DFT results

r2SCAN predicts that Ga3Zn7 [C2/m] has an atomic volume of 15.7 Å³ per atom.
r2SCAN predicts that Zr2Pd3Au2 [C2/m] has a B_0 of 171 GPa.